We ran r²SCAN with half a core hole on an O atom (neighbours Ga at 1.80 Å (which has 4 O), Zn at 1.86 Å (4 O), Zn at 1.94 Å (4 O); 2.52 Å from the defect) at an O vacancy (charge +2; the missing O was bonded to 1 In, 1 Ga and 1 Zn; nearest metals In at 1.7 Å, Zn at 2.1 Å, Zn at 3.0 Å, Ga at 3.1 Å and Ga at 3.4 Å) in InGaZnO4 in the amorphous state (remark: such values missed their lab check; a learned potential made the glass; includes a lasting rearrangement of the glass) and found that its shift of the onset of the O K-edge absorption (relative to the same atom without the defect) is 0.09 eV and its shift of the centroid of the O K-edge absorption (relative to the same atom without the defect) is 0.07 eV.